Calculated properties

* dissociation of adsorbed SiI₃CH₂CHCH₂ into adsorbed SiI₂CH₂CHCH₂ and an adsorbed I atom on Si-terminated MnP-type RhSi(011) (axes b < a < c): harmonic transition-state theory on rev-vdW-DF2 (remark: this method missed its lab check on barriers) log10 of the forward rate constant in s⁻¹ at 200 °C 4.4, log10 of the forward rate constant in s⁻¹ at 300 °C 5.9, log10 of the forward rate constant in s⁻¹ at 400 °C 6.9, log10 of the reverse rate constant in s⁻¹ at 300 °C, per site at unit coverages -8.4, log10 of the fraction of gas-phase collisions with the surface that lead to reaction at 300 °C -1.5
* transfer of one hydrogen atom from adsorbed CH₂NH₂ to the Mo/N-terminated β-Mo₂N(001) surface to leave adsorbed CHNH₂: harmonic transition-state theory on r²SCAN+rVV10//rev-vdW-DF2 (remark: the same calculation in rev-vdW-DF2 missed its lab check on barriers; the program warned about an electronic state) log10 of the forward rate constant in s⁻¹ at 200 °C 5.9, log10 of the forward rate constant in s⁻¹ at 300 °C 7.0, log10 of the forward rate constant in s⁻¹ at 400 °C 7.9
* the reaction CH2CCCHCHC* + O* → CHCCCHCHC* + OH* on Ir(211): harmonic transition-state theory on rev-vdW-DF2 (remark: this method missed its lab check on barriers) log10 of the forward reaction rate per site in s⁻¹ at unit coverages and 200 °C -5.7, log10 of the forward reaction rate per site in s⁻¹ at unit coverages and 300 °C -2.4, log10 of the forward reaction rate per site in s⁻¹ at unit coverages and 400 °C 0.0, log10 of the reverse rate constant in s⁻¹ at 300 °C, per site at unit coverages -3.1
* CNC(CH₃)NC* dissociation to CNC(CH₂)NC* + H* at the (0001) surface of cobalt: harmonic transition-state theory on RPBE//rev-vdW-DF2 log10 of the forward rate constant in s⁻¹ at 200 °C -9.2, log10 of the forward rate constant in s⁻¹ at 300 °C -5.5, log10 of the forward rate constant in s⁻¹ at 400 °C -3.0, log10 of the reverse rate constant in s⁻¹ at 300 °C, per site at unit coverages 0.4